Computed values

Calculations on the O–vacancy complex in hexagonal Ru (#194) (O next to 3 Ru, including the vacancy's formation, O taken from H2O with release of H2) with r2SCAN (remark: not checked against measurements) yield an energy of solution ΔE_sol (ZPE not included) of 3.89 eV and a solution energy E_sol including zero-point energy of 3.68 eV.
Calculations on interstitial Cl in TaN (P-62m) (most stable site, Cl takes a site of N and pushes that atom out, Cl next to 5 Ta and 3 N, host N displaced off the lattice sites, Cl taken from Cl2 gas) with r2SCAN (remark: not checked against measurements; the small cell strains the interstitial, raising its energy) yield an energy of solution ΔE_sol (ZPE not included) of 6.63 eV and a solution energy E_sol including zero-point energy of 6.69 eV.
With PBEsol on r²SCAN geometries, we obtain for interstitial La in organosilicate glass (SiCOH) with a CH3/Si ratio of 2/3 (charge +1, Fermi level at mid-gap, mean over cells' lowest sites) (remark: not checked against measurements; the glass is a bond-switching model) a solution energy referenced to bulk La of -0.71 eV and a solution energy relative to a free La atom of -5.46 eV.
With r2SCAN, we obtain for B in an interstitial position in hexagonal Ti2AlC (#194) (most stable site, B next to 3 Al, B taken from α-rhombohedral B) (remark: not checked against measurements) an energy of solution ΔE_sol (ZPE not included) of 0.24 eV.
With r²SCAN+rVV10 on rescaled r²SCAN geometries, we obtain for one B atom captured by the Al monovacancy in cubic NiAl (#221) (B next to 8 Ni and 6 Al, including the vacancy's formation, B taken from B2H6 with release of H2, removed Al referred to the pure element) (remark: not checked against measurements) an energy of solution ΔE_sol (ZPE not included) of 2.34 eV and a ZPE-corrected solution energy (ZPE from r2SCAN) of 1.95 eV.
With PBEsol on r²SCAN geometries, we obtain for an Au dopant on an Al site in tetragonal TiAl3 (#139) (the lowest of the inequivalent sites) (remark: not checked against measurements) a defect formation energy of dissolved Au, chemical potentials fixed by bulk Au and bulk Al of 0.01 eV.
With RPBE on rescaled r²SCAN geometries, we obtain for O trapped at a vacancy of Au in AuAl2 (Fm-3m) (O next to 3 Al, including the vacancy's formation, O taken from O2 gas, removed Au referred to the pure element) (remark: not checked against measurements) an energy of solution ΔE_sol (ZPE not included) of -0.48 eV and a ZPE-corrected solution energy (ZPE from r2SCAN) of -0.45 eV.
With PBE0-D3(BJ) on r²SCAN+rVV10 geometries, we obtain for one Cl2 molecule in low-density a-SiO2 (at one cell's lowest site, centred 3.65 Å from the nearest atom of the undisturbed glass, closest contact Cl to O 2.79 Å) (remark: not checked against measurements; the glass is a bond-switching model) an incorporation energy relative to the isolated gas species (negative if bound) of -0.55 eV.
Calculations on one Cl2 molecule in non-crystalline sp² BN (at one cell's lowest site, centred 2.63 Å from the nearest atom of the undisturbed glass, closest contact Cl to N 2.25 Å) with r²SCAN+rVV10 (remark: not checked against measurements; the glass is a bond-switching model; for the intact gas, which may also react with the glass) yield an incorporation energy relative to the isolated gas species (negative if bound) of 0.01 eV and a zero-point energy correction to the solution energy of 0.04 eV.
Calculations on one HF molecule in phosphosilicate glass with one P to eight Si (modelled as Si32P4O74) (at one cell's lowest site, centred 2.23 Å from the nearest atom of the undisturbed glass, closest contact H to O 1.48 Å) with r²SCAN on r²SCAN+rVV10 geometries (remark: not checked against measurements; the glass is a bond-switching model) yield an incorporation energy relative to the isolated gas species (negative if bound) of -0.58 eV.
Calculations on interstitial H in RuTi (Pm-3m) (most stable site, H next to 2 Ru and 2 Ti, H taken from H2 gas) with PBEsol on rescaled r²SCAN geometries (remark: not checked against measurements) yield an energy of solution ΔE_sol (ZPE not included) of 0.38 eV and a ZPE-corrected solution energy (ZPE from r2SCAN) of 0.48 eV.
Calculations on Ga_i in a-Si:H ([H] = 10 at.%) (charge +1, Fermi level at mid-gap, mean over cells' lowest sites) with r²SCAN+rVV10 on r²SCAN geometries (remark: not checked against measurements; a learned potential made the glass) yield a solution energy referenced to bulk Ga of -0.05 eV and a solution energy relative to a free Ga atom of -3.08 eV.